First-principles data

Bi3Se2S2 [C2/m] was studied in r2SCAN+rVV10, where its net magnetic moment equals 0.00 μB per atom. Within r2SCAN, a (110) slab of V2Tc2Si [I4/mmm, no. 139] is found to have a surface energy of 2.49 J/m². A (010) slab of Ni2SnAs [Pbcm, no. 57] (no spin) was studied in r2SCAN+rVV10, where its work function equals 4.82 eV. wurtzite-derived ZnTiN2 was studied in HSE06, where its calculated band gap equals 3.54 eV. Pt3Au [R3m, no. 160] was studied in r2SCAN (remark: the magnetic order is undecided), where its net magnetic moment equals 0.15 μB per atom. Within r2SCAN+rVV10, a (100) slab of RuTeSe [P213, no. 198] is found to have an ionization potential of 5.13 eV. A (010) slab of NbSi [Cmcm, no. 63] (slab: large) was studied in learned potential, on a structure that it relaxed and DFT didn't, where its adsorption energy of H by a learned potential, on a structure that it relaxed and DFT didn't equals 0.02 eV. InAs2O6 [R3c, no. 161] was studied in HSE06, where its formation energy equals -1.29 eV per atom. A (001) slab of Os2Al3 [I4/mmm, no. 139] was studied in r2SCAN, where its surface energy equals 1.53 J/m². A neutral Cd vacancy in Cd2Zn5I12 [P21/m] (Cd-rich) was studied in r2SCAN+rVV10, where its formation energy equals 0.57 eV. Within r2SCAN+rVV10, against HSE06's band edges, interstitial H in Cu2MgTiTe4 [P-42m] is found to have a defect's donor level, below the conduction-band bottom of 1.23 eV, a defect's acceptor level, above the valence-band top of 0.85 eV, a defect's deepest level, from the nearer band edge of 0.85 eV and a formation energy of interstitial H⁺ at the valence-band top of 1.28 eV. Within r2SCAN, the neutral V(Fe) defect in TiFeIr2 [Fm-3m, no. 225] (Fe-rich) is found to have a formation energy of 0.38 eV. Ni4Zn3Ga [I4/mmm, no. 139] was studied in PBEsol, where its density equals 8.99 g/cm³ and its states at Fermi level equals 0.34 per eV per atom. K4BaSrO4 [P-3m1, no. 164] was studied in r2SCAN, where its shear modulus equals 17 GPa and its Young's modulus equals 44 GPa. FeGeSi30 [P1, no. 1] was studied in r2SCAN+rVV10, where its bulk modulus equals 98 GPa. KBC7 [P6/mmm, no. 191] was studied in r2SCAN, where its net magnetic moment equals 0.00 μB per atom. Within r2SCAN, a neutral N vacancy in Y5ZrN6 [C2/m] is found to have a change of the net moment by a vacancy of 0.00 μB. A (110) slab of GaVO4 [C2221, no. 20] (on: cation) was studied in r2SCAN+U, where its adsorption energy of H2O on a metal or metalloid ion equals -1.24 eV, its adsorption energy of NH3 on a metal or metalloid ion equals -1.76 eV and its adsorption energy of H2O on a metal or metalloid ion less that of NH3 equals 0.52 eV. C2F4 [P21/c, no. 14] was studied in rev-vdW-DF2, where its calculated band gap equals 4.69 eV. Within r2SCAN, a (100) slab of Zr6In2N [Fm-3m, no. 225] is found to have a surface energy of 1.56 J/m². AsSe2 [C2, no. 5] was studied in optB86b-vdW, where its volume equals 25.1 Å³ per atom. Within r2SCAN, Ba3Ta3O10 [C2/m] is found to have a density of 7.83 g/cm³, an energy above competing phases of 39 meV/atom, a cohesive energy of 6.88 eV/atom and a states at Fermi level of 0.21 per eV per atom. BeGaAsTe [P2221, no. 17] was studied in DD-r2SCANH with spin-orbit coupling, where its excess of the least direct gap over the band gap by DD-r2SCANH equals 0.02 eV. Within r2SCAN, quasi-harmonic to first order, anatase-type ZrO2 is found to have a mean linear thermal expansion at 300 K by r2SCAN of 1.8 10⁻⁶/K, a mean linear thermal expansion from 300 to 1000 K by r2SCAN of 2.9 10⁻⁶/K, a mean Grüneisen parameter at 300 K by r2SCAN of 0.46 and a thermal pressure coefficient at 300 K by r2SCAN of 1.00 MPa/K. When ZrO2 (phase not stated) is measured, the linear thermal expansion coefficient is 10.5 10⁻⁶/K (engineering ceramic).